First-principles data

crystal  space group  theory  result
FeCo2  No. 63  r2SCAN meta-GGA  ρλ along the worst axis 8.42 ×10⁻¹⁶ Ω m²; transport spin polarization 61 %
CuPdTe3  P21/m  r2SCAN+rVV10  ρλ along the worst axis 65.0 ×10⁻¹⁶ Ω m²